Simulation summary

Crystal; Space group; Theory; Result
monoclinic Bi₂InS₄Cl; C2/m; r²SCAN+rVV10; "bulk over shear modulus 1.74; longitudinal sound speed 3.74 km/s; transverse sound speed 2.13 km/s; mean sound speed 2.37 km/s; Debye temperature 247 K; minimum lattice thermal conductivity 0.55 W/(m K)"
monoclinic Tl₂PbRuF₈ (thallium lead ruthenium fluoride); P2/m; DFT-r2SCAN; "energy above hull 82 meV/atom; cohesive energy 3.80 eV/atom; density 6.78 g/cm³; formation energy with spin-orbit coupling -2.046 eV/atom"